With Boltzmann equation in r2SCAN, we obtain for AgZnGaTe3 (space group Cm) a wave-like tunneling fraction of the lattice thermal conductivity at 300 K calculated with r2SCAN of 2.10 %, a ratio of κ_L in the most conductive direction to that in the least conductive at 300 K (Boltzmann transport, r²SCAN) of 1.30, a r2SCAN BTE phonon thermal conductivity κ_ph in the direction of poorest heat conduction at 300 K of 2.68 W m-1 K-1, a mode-averaged phonon linewidth normalized by frequency at 300 K with the r2SCAN meta-GGA of 2.1 % and a Tr(κ_L)/3 at 300 K from DFT (r2SCAN) and the Boltzmann transport equation of 3.04 W m-1 K-1.
Calculations on BaCu2O2 (space group I41/amd) with Boltzmann equation in r2SCAN yield a wave-like tunneling fraction of the lattice thermal conductivity at 300 K calculated with r2SCAN of 10.9 %, a ratio of κ_L in the most conductive direction to that in the least conductive at 300 K (Boltzmann transport, r²SCAN) of 1.38, a r2SCAN BTE phonon thermal conductivity κ_ph in the direction of poorest heat conduction at 300 K of 2.30 W m-1 K-1, a mode-averaged phonon linewidth normalized by frequency at 300 K with the r2SCAN meta-GGA of 4.1 % and a Tr(κ_L)/3 at 300 K from DFT (r2SCAN) and the Boltzmann transport equation of 2.88 W m-1 K-1.